bare Rh(111), ordered monolayer of the phosphonic acid C11H25O4P (R-PO(OH)2 → RPO3H* + ½ H2, R = 11-hydroxyundecyl), 4.6 molecules per nm², 2 per cell
functional: BEEF-vdW on rev-vdW-DF2 geometries
remark: this kind of calculation missed its lab check; such changes were mostly too negative
change in work function on coating: -1.46 eV

pristine (101̄0) facet of Ru, ordered monolayer of the phosphonic acid C4H11O3P (R-PO(OH)2 → RPO3H* + ½ H2, R = butyl), Γ = 3.49 molecules nm⁻², 2/cell
functional: BEEF-vdW on rev-vdW-DF2 geometries
remark: this kind of calculation missed its lab check; such changes were mostly too negative
change in work function on coating: -1.20 eV

Si(111), with one OH on each top Si atom, ordered monolayer of the silanetriol C18H40O3Si (O-H* + R-Si(OH)3 → O-Si(OH)2R* + H2O, R = octadecyl), Γ = 3.13 molecules nm⁻², 2/cell
functional: rev-vdW-DF2
remark: this kind of calculation missed its lab check; such changes were mostly too negative; the silanes aren't cross-linked
change in work function on coating (the step in the vacuum level, with no band bending): 0.01 eV

clean wurtzite ZnO(101̄0), ordered monolayer of the alcohol C18H38O (R-OH → RO* + H*, R = octadecyl, H* on a surface anion), Γ = 3.98 molecules nm⁻², 2/cell
functional: rev-vdW-DF2
remark: this kind of calculation missed its lab check; such changes were mostly too negative; protons moved, so the layer isn't quite the equation's product
change in work function on coating (the step in the vacuum level, with no band bending): -0.91 eV

pristine (111) facet of Ir, ordered monolayer of the alcohol C8H18O (R-OH → RO* + ½ H2, R = octyl), Γ = 3.93 molecules nm⁻², 1/cell
functional: optB88-vdW on rev-vdW-DF2 geometries
remark: this kind of calculation missed its lab check; such changes were mostly too negative; noisy by about 0.05 eV
change in work function on coating: -1.17 eV

pristine (111) facet of Au, ordered monolayer of the alkyne C12H5F17 (R-C≡CH → RCC* + ½ H2, R = 1H,1H,2H,2H-perfluorodecyl), Γ = 3.43 molecules nm⁻², 1/cell
functional: BEEF-vdW on rev-vdW-DF2 geometries
remark: this kind of calculation missed its lab check; such changes were mostly too negative; without the herringbone reconstruction
change in work function on coating: -0.22 eV

4H-SiC(0001), with one OH on each top Si atom, ordered monolayer of the aminosilane C16H21NSi (O-H* + R-SiMe2(NMe2) → O-SiMe2R* + HNMe2, R = biphenyl-4-yl), 3.05 molecules per nm², 2 per cell
functional: r²SCAN+rVV10 on rev-vdW-DF2 geometries
remark: this kind of calculation missed its lab check; on the hexagonally stacked one of this polytype's two terraces; such changes were mostly too negative; the uncoated slab has two close forms, which differ in work function
change in work function on coating (the step in the vacuum level, with no band bending): -0.27 eV

clean NiAl(110) surface, ordered monolayer of the carboxylic acid C19H38O2 (R-COOH → RCOO* + ½ H2, R = octadecyl), Γ = 3.46 molecules nm⁻², 2/cell
functional: rev-vdW-DF2
remark: this kind of calculation missed its lab check; such changes were mostly too negative
change in work function on coating: -1.58 eV

bare (001) surface of the monoclinic polymorph of ZrO₂, ordered monolayer of the carboxylic acid C11H5F17O2 (R-COOH → RCOO* + H*, R = 1H,1H,2H,2H-perfluorodecyl, H* on a surface anion), Γ = 1.86 molecules nm⁻², 1/cell
functional: optB88-vdW on rev-vdW-DF2 geometries
remark: this kind of calculation missed its lab check; such changes were mostly too negative; the surface may rebuild to a lower form; includes a rearrangement of the surface
change in work function on coating (the step in the vacuum level, with no band bending): -0.50 eV

pristine (111) facet of Al, ordered monolayer of the sulfonic acid C10H5F17O3S (R-SO3H → RSO3* + ½ H2, R = 1H,1H,2H,2H-perfluorodecyl), Γ = 2.42 molecules nm⁻², 1/cell
functional: r²SCAN+rVV10 on rev-vdW-DF2 geometries
remark: this kind of calculation missed its lab check; such changes were mostly too negative; a thicker slab binds a little more weakly
change in work function on coating: 0.06 eV

bare hexagonal La2O3(0001), ordered monolayer of the phosphonic acid C18H39O3P (R-PO(OH)2 → RPO3H* + H*, R = octadecyl, H* on a surface anion), 2.99 molecules per nm², 2 per cell
functional: rev-vdW-DF2
remark: this kind of calculation missed its lab check; such changes were mostly too negative; protons moved, so the layer isn't quite the equation's product; includes a rearrangement of the surface
change in work function on coating (the step in the vacuum level, with no band bending): -0.53 eV

clean RuAl(110) surface, ordered monolayer of the amine C8H19N (R-NH2 → RNH2*, R = octyl), Γ = 5.32 molecules nm⁻², 2/cell
functional: BEEF-vdW on rev-vdW-DF2 geometries
remark: this kind of calculation missed its lab check; r2SCAN+rVV10's magnetism here may be an artefact; such changes were mostly too negative; its size may be too small, as electrons may leak into the layer
change in work function on coating: -3.06 eV